crystal, system, theory, remark, total energy difference with respect to the wurtzite phase [meV per formula unit]
"Sr/Ge co-doped zinc-blende GaN (16.7% Sr and 16.7% Ge, as fractions of cation sites)", "cell and ions relaxed to zero stress, single Ga32Sr8Ge8N48 SQS cell", r2SCAN+rVV10, not checked against measurements, 44.0
rock salt AlN with In on 16.7% of the cation sites and Y on 16.7% of the cation sites, "stress-free, one quasi-random Al32In8Y8N48 cell", r2SCAN+rVV10, this method missed its lab check, 377.4
rock-salt AlN co-doped with 8.33 at.% Li and 8.33 at.% Ta (cation basis), "cell and ions relaxed to zero stress, single Al40Li4Ta4N48 SQS cell", LDA, the same calculation in r2SCAN+rVV10 missed its lab check, 2.3
"Li/P co-substituted AlN in the layered hexagonal phase, kept flat, with cation-site fractions of 8.33% and 8.33%, respectively", "cell and ions relaxed to zero stress, single Al40Li4P4N48 SQS cell", LDA, not checked against measurements, 112.9
"column-ordered Y-substituted AlN (16.7% of cations, whole columns along c) in the layered hexagonal structure with the buckling fixed at zero", Al40Y8N48 cell at its equilibrium lattice parameters, HSE06 on r2SCAN+rVV10 geometries, not checked against measurements, 293.8
"Ca/Ge co-substituted GaN in the layered hexagonal phase, kept flat, with cation-site fractions of 12.5% and 12.5%, respectively", "cell and ions relaxed to zero stress, single Ga36Ca6Ge6N48 SQS cell", HSE06 on r2SCAN+rVV10 geometries, not checked against measurements, 409.1
rock-salt Al0.67Sc0.33N co-doped with 8.33 at.% Ca and 8.33 at.% Hf (cation basis), "cell and ions relaxed to zero stress, single Al24Sc16Hf4Ca4N48 SQS cell", HSE06 on r2SCAN+rVV10 geometries, the same calculation in r2SCAN+rVV10 missed its lab check, 65.5
rock-salt GaN co-doped with 12.5 at.% Mg and 12.5 at.% Sn (cation basis), "cell and ions relaxed to zero stress, single Ga36Mg6Sn6N48 SQS cell", LDA, the same calculation in r2SCAN+rVV10 missed its lab check, 609.7
layered hexagonal (held flat) ZnO with Sn on 4.17% of the cation sites and compensating vacancies on 4.17% of the cation sites, "stress-free, one quasi-random Zn44Sn2O48 cell", GGA-PBEsol, not checked against measurements, 73.1
zinc blende ZnO with Zr on 4.17% of the cation sites and compensating vacancies on 4.17% of the cation sites, "stress-free, one quasi-random Zn44Zr2O48 cell", r2SCAN+rVV10, not checked against measurements, 1.4
zinc blende ZnO with Na on 4.17% of the cation sites and In on 4.17% of the cation sites, "stress-free, one quasi-random Zn44Na2In2O48 cell", GGA-PBEsol, not checked against measurements, 25.5
"yttrium-doped zinc blende ZnO, 12.5% of cation sites, with vacancy compensation on 6.25% of cation sites", "cell and ions relaxed to zero stress, single Zn39Y6O48 SQS cell", GGA-PBEsol, not checked against measurements, 10.0
"zincblende AlN containing substitutional Si (4.17 at.%, cation basis) and C (4.17 at.%, anion basis)", "cell and ions relaxed to zero stress, single Al46Si2C2N46 SQS cell", GGA-PBEsol, not checked against measurements, 43.5
"Ca/Hf co-substituted Al0.67Sc0.33N in the layered hexagonal phase, kept flat, with cation-site fractions of 4.17% and 4.17%, respectively", "cell and ions relaxed to zero stress, single Al28Sc16Hf2Ca2N48 SQS cell", r²SCAN, not checked against measurements, 67.3
rock salt ZnO with Li on 8.33% of the cation sites and Al on 8.33% of the cation sites, "stress-free, one quasi-random Zn40Li4Al4O48 cell", GGA-PBEsol, the same calculation in r2SCAN+rVV10 missed its lab check, 137.0
"Li/Si co-doped zinc-blende GaN (2.08% Li and 4.17% Si, as fractions of cation sites)", "cell and ions relaxed to zero stress, single Ga45Si2LiN48 SQS cell", HSE06 on r2SCAN+rVV10 geometries, not checked against measurements, 27.4
rock-salt Al0.67Sc0.33N co-doped with 2.08 at.% Ca and 2.08 at.% Ti (cation basis), "cell and ions relaxed to zero stress, single Al30Sc16TiCaN48 SQS cell", GGA-PBEsol, the same calculation in r2SCAN+rVV10 missed its lab check, 30.7
rock salt ZnS with Mg on 8.33% of the cation sites, "stress-free, one quasi-random Zn44Mg4S48 cell", r2SCAN+rVV10, this method missed its lab check, 494.7
Y-substituted AlN in the rocksalt structure (Y cation-site fraction 8.33%), "cell and ions relaxed to zero stress, single Al44Y4N48 SQS cell", r2SCAN+rVV10, this method missed its lab check, 309.1
rock salt ZnO with Se on 4.17% of the anion sites, Zn48O46Se2 cell at its equilibrium lattice parameters, HSE06 on r2SCAN+rVV10 geometries, the same calculation in r2SCAN+rVV10 missed its lab check, 320.6